First-principles data

H interstitial in amorphous Ga-Zn-O (Ga:Zn = 5:1), 174-atom supercell, sample 2
functional: r²SCAN + transition-state theory
remark: a learned potential made the glass; the activation energy is too high, to judge by measurements
log₁₀(D / cm² s⁻¹) in charge state +1 at 100 °C: -12.2
log₁₀(D / cm² s⁻¹) in charge state +1 at 200 °C: -10.2
log₁₀(D / cm² s⁻¹) in charge state +1 at 300 °C: -9.0
log₁₀(D / cm² s⁻¹) in charge state +1 at 400 °C: -8.2

oxygen vacancy (V_O) in amorphous indium gallium zinc oxide with In:Ga:Zn = 3:2:1, 174-atom supercell, sample 1
functional: DD-PBE0 + transition-state theory with r²SCAN prefactors
remark: a learned potential made the glass; not checked against measurements
log₁₀(D / cm² s⁻¹) in charge state +2 at 300 °C: -13.4

H interstitial in amorphous In-W-O (In:W = 5:1), 165-atom supercell, sample 4
functional: HSE06 (relaxed in HSE06) + transition-state theory with r²SCAN prefactors
remark: a learned potential made the glass; the activation energy is too high, to judge by measurements on In-Ga-Zn oxides
log₁₀(D / cm² s⁻¹) in charge state +1 at 100 °C: -19.1
log₁₀(D / cm² s⁻¹) in charge state +1 at 200 °C: -15.4
log₁₀(D / cm² s⁻¹) in charge state +1 at 300 °C: -13.0
log₁₀(D / cm² s⁻¹) in charge state +1 at 400 °C: -11.2

H interstitial defect in amorphous InGaZnO<sub>4</sub>, cooling rate = 270 K/ps, sample mean
functional: HSE06 + transition-state theory with r²SCAN prefactors
remark: a learned potential made the glass; the activation energy is too high, to judge by measurements
log10 D<sub>eff</sub> [cm²/s] (T = 100 °C, E<sub>F</sub> = CBM, trapping at q = -1): -18.7

H interstitial in amorphous In-Ga-O (In:Ga = 1:2), 180-atom supercell, sample 4
functional: HSE06 + transition-state theory with r²SCAN prefactors
remark: a learned potential made the glass; the activation energy is too high, to judge by measurements
log₁₀(D / cm² s⁻¹) in charge state +1 at 100 °C: -21.6
log₁₀(D / cm² s⁻¹) in charge state +1 at 200 °C: -17.4
log₁₀(D / cm² s⁻¹) in charge state +1 at 300 °C: -14.6
log₁₀(D / cm² s⁻¹) in charge state +1 at 400 °C: -12.6

interstitial H in amorphous In-Ga-Zn oxide (In:Ga:Zn = 1:1:4), mean over samples
functional: r²SCAN + transition-state theory
remark: a learned potential made the glass; the activation energy is too high, to judge by measurements
log₁₀(D / cm² s⁻¹) in charge state +1 at 100 °C: -15.7
log₁₀(D / cm² s⁻¹) in charge state +1 at 200 °C: -12.7
log₁₀(D / cm² s⁻¹) in charge state +1 at 300 °C: -10.7